DFT results

HSE06 hybrid DFT predicts that polar orthorhombic (Pca21) ZrO₂ with Si on 3.12% of the cation sites and Sn on 3.12% of the cation sites (0 GPa, Zr₃₀SiSnO₆₄ quasirandom supercell, single configuration, single domain, 1-axis on the long axis, 3-axis on the polarization vector as defined from cubic fluorite) (remark: not checked against measurements) has a piezoelectric tensor component d33 of -2.7 pm/V, a piezoelectric tensor component d31 of -8.4 pm/V, a piezoelectric tensor component d32 of -2.1 pm/V, a piezoelectric tensor component d15 of -9.5 pm/V, a piezoelectric tensor component d24 of 8.9 pm/V and a d33,f piezo coefficient of a clamped thin film (c-axis direction) of -4.96 pm/V.